Relaxed structures from a DFT study of cleavage through a sheet of Sb on Si sites in the (111) plane of CoSi2 (Fm-3m); fluorite-type structure, 2.05 Sb per nm² or 1 per 4 primitive cells of the plane, neutral cell, cut between atomic planes 1.53 Å apart, with Si outermost on both sides

They can include metastable forms, forms that only their symmetry keeps from distorting, and reference structures, such as a clean host or a free molecule. Many lattices were held, and may come from another functional. Learned potentials proposed many of the starting structures, and made any amorphous part.

A slab (16 Co, 1 Sb and 31 Si atoms), relaxed in r2SCAN with the first 16 atoms held:
48
Lattice="7.5133 0 0 3.7567 6.5068 0 0 0 23.2" pbc="T T F"
Co 3.757 2.168 10.084
Co 7.514 2.168 10.084
Co 5.635 5.422 10.084
Co 9.392 5.422 10.084
Si 1.879 3.253 10.851
Si 5.635 3.253 10.851
Si 3.757 6.506 10.851
Si 7.514 6.506 10.851
Si 3.757 2.168 12.385
Si 7.514 2.168 12.385
Si 5.635 5.422 12.385
Si 9.392 5.422 12.385
Co 1.879 3.253 13.151
Co 5.635 3.253 13.151
Co 3.757 6.506 13.151
Co 7.514 6.506 13.151
Si 3.757 0.002 6.378
Si 1.881 3.251 6.378
Si 5.633 3.251 6.378
Si 3.757 6.506 6.384
Co 1.878 1.083 7.027
Co 5.636 1.083 7.027
Co 3.757 4.338 7.027
Co 7.514 4.337 7.023
Si 3.757 2.168 7.789
Si 7.514 2.169 7.785
Si 5.636 5.421 7.785
Si 9.391 5.421 7.785
Si 1.881 1.085 9.325
Si 5.633 1.085 9.325
Si 3.757 4.334 9.325
Si 7.514 4.337 9.32
Si 1.874 1.081 13.914
Si 5.64 1.081 13.914
Si 3.757 4.342 13.914
Si 7.514 4.337 13.897
Si 3.757 0.007 15.434
Si 1.885 3.249 15.434
Si 5.629 3.249 15.434
Si 3.757 6.506 15.44
Co 1.863 1.075 16.221
Co 5.651 1.075 16.221
Co 7.514 4.337 16.189
Co 3.757 4.355 16.221
Si 7.514 2.19 16.792
Si 5.654 5.411 16.792
Si 9.373 5.411 16.792
Sb 3.757 2.168 17.438

A periodic cell of the crystal with a sheet of the guest (Co16Si31Sb), relaxed in r2SCAN with its height free:
{"group": "R3m", "cell": {"a": 7.513, "c": 37.097}, "sites": [["Co", "3a", 0, 0, 0.0414], ["Co", "3a", 0, 0, 0.2889], ["Co", "3a", 0, 0, 0.5416], ["Co", "3a", 0, 0, 0.7926], ["Co", "9b", 0.0001, 0.5, 0.7921], ["Co", "9b", 0.0004, 0.5002, 0.5414], ["Co", "9b", 0.1673, 0.3346, 0.6246], ["Co", "9b", 0.1722, 0.3444, 0.376], ["Sb", "3a", 0, 0, 0.3537], ["Si", "3a", 0, 0, 0.1049], ["Si", "3a", 0, 0, 0.228], ["Si", "3a", 0, 0, 0.4794], ["Si", "3a", 0, 0, 0.6033], ["Si", "3a", 0, 0, 0.7308], ["Si", "3a", 0, 0, 0.8544], ["Si", "3a", 0, 0, 0.979], ["Si", "9b", 0.0002, 0.5001, 0.4794], ["Si", "9b", 0.0014, 0.5007, 0.6035], ["Si", "9b", 0.0102, 0.5051, 0.7309], ["Si", "9b", 0.1668, 0.3336, 0.6872], ["Si", "9b", 0.1668, 0.3337, 0.1876], ["Si", "9b", 0.1669, 0.3338, 0.5622], ["Si", "9b", 0.1671, 0.3343, 0.4382], ["Si", "9b", 0.1722, 0.3443, 0.311]]}
